Au2Ga3Al in P-4m2; r²SCAN; D(EF) with spin-orbit interaction 0.30 per eV per atom